First-principles data

Bi3Ba4KO (I4/mcm); r²SCAN and r²SCAN+rVV10; static εr 15.3
VAgP2O7 (P21/c); r²SCAN+U and HSE06; static εr 8.8
AlAg2F5 (Immm); r2SCAN; static εr 6.8
FeSr2SbO6 (C2/m); r²SCAN+U and HSE06; static εr 21.6
barium zincate (P3121); r2SCAN; static εr 13.6
Cr3YBa2O7 (Pmmm); r²SCAN+U and HSE06; static εr 19.0
CaPdF4 (I4/mcm); r2SCAN; static εr 6.2
Al2CS (I-42d); r2SCAN; static εr 9.9
K2GeSe3 (P-1); r²SCAN and r²SCAN+rVV10; static εr 7.4
AuPdF5 (P-1); r²SCAN and HSE06; static εr 4.8
MoGa2MnO6 (C2/c); r²SCAN+U and HSE06; static εr 12.1
CuMg2Ca2P3 (P63/mmc); r2SCAN; static εr 15.3
CrAlF5 (Immm); r²SCAN+U and HSE06 (remark: has imaginary modes); static εr 5.6
olivine-type magnesium thioaluminate; r2SCAN; static εr 9.8
SiSe2O6 (P21/c); r2SCAN; static εr 7.1
NiHoSb (F-43m); r2SCAN; static εr 19.7
CuBaPS4 (I-4); r²SCAN and r²SCAN+rVV10; static εr 11.6
nickel selenate (Cmcm); r²SCAN+U and HSE06; static εr 6.7
TiNiF6 (R-3); r²SCAN+U and HSE06; static εr 6.5
AgZrO5As (C2/c); r2SCAN (remark: has imaginary modes); static εr 19.6
Ga2CaTe4 (Cccm); r²SCAN and r²SCAN+rVV10; static εr 14.7
delafossite silver chromite; r²SCAN+U and HSE06; static εr 9.3
cubic perovskite HgCsF3; r2SCAN; static εr 11.8
LuPrSe3 (Cmcm); r²SCAN and r²SCAN+rVV10; static εr 17.4